First-principles data

When Ag3 Cu1 O2 (space group C2/m) is calculated with PBEsol (remark: doubtful: the cell and its end members may not have kept one structure), the enthalpy of mixing ΔH_mix from the Cmcm end members Cu2O and Ag2O is -44.33 meV per atom.